Computed values

crystal  theory  remark  Si-F separation at the saddle point for the dissociating bond [angstrom]  rigid-slab imaginary frequency at the first-order saddle point, given as a positive number [cm-1]  Bader charge on the adsorbate in the transition state (net) [e]  change in forward activation energy on including zero-point energy [eV]
the reaction SiFN(CH3)2* → SiN(CH3)2* + F* on Co/Si-terminated CoSi(100)  rev-vdW-DF2  -  2.21  121  -0.37  -0.02
loss of one F atom from adsorbed SiF2 to the surface, forming SiF* and F*, on Si-terminated TaSi2(10-12)  rev-vdW-DF2  the surface itself rearranges  2.25  135  -0.75  -0.03
the reaction SiF3* → SiF2* + F* on Si-terminated C54-TiSi2(111)  rev-vdW-DF2  -  2.32  82  -0.92  -0.03
bond scission in SiFCH3* yielding SiCH3* + F* on hexagonal MoSi2(10-11) terminated by Si atoms  rev-vdW-DF2  -  1.80  78  -0.28  -0.02